First-principles data

crystal & symmetry & functional & magnetic moment [μB per atom] \\
\hline
Hg₂SbF₇ & No. 12 & r²SCAN+D4 & 0.00 \\
NaZn2InS4 & R-3m & r2SCAN & 0.00 \\
cesium hexafluorohafnate (Cs₂HfF₆) & No. 164 & rev-vdW-DF2 & 0.00 \\
PdPbPo & P213 & r²SCAN+rVV10 & 0.00 \\
scandium zirconium sulfide Sc₃Zr₂S₄ & No. 164 & r2SCAN & 0.00 \\
Nb₂CSe₂ & No. 164 & r²SCAN+D4 & 0.00 \\
AgSn₂Se₂I & No. 160 & r²SCANh & 0.00 \\
tungsten chromium phosphide WCrP₂ & No. 187 & r2SCAN & 0.00 \\